NiCo4Fe (P6/mmm, hexagonal), same cell size and shape as FeCo4Pt by GGA-PBEsol → DOS near EF (about ±0.2 eV) 0.868 states/eV per atom, spin polarization P close to the Fermi level -65.44 %, largest local spin magnetic moment μ_spin 2.656 Bohr magnetons, local orbital moment on the most magnetic species 0.058 Bohr magnetons
In2Hf3 (R-3m, rhombohedral), 0.5 GPa by r²SCAN → volume 21.5 Å3/atom
GeBr4 (C2/c), at 8 GPa by SCAN0 → calculated energy gap 4.56 eV
CrCo2Te4 (C2/m) by r²SCAN → magnetization M 0.61 Bohr magnetons per atom
CdSn3S4 (Pm-3m, cubic) by LDA → Hill-averaged Poisson ratio 0.295, vL (polycrystal) 4.470 km/s, speed of sound (shear waves, polycrystal) 2.411 km/s, Debye characteristic temperature from elastic data 285.3 K
PdNiSn (P4/nmm) by SevenNet-l3i5 (machine-learned potential) → volume 16.3 Å3/atom
NiZr6Ge2 (P-62m, hexagonal) by SevenNet-l3i5 (machine-learned potential) → formation energy -0.61 eV per atom
Cu2KCsC4 (P4/mmm, tetragonal), ε_biax = +1.5% in the (001) plane by r²SCAN → volume 26.7 Å3/atom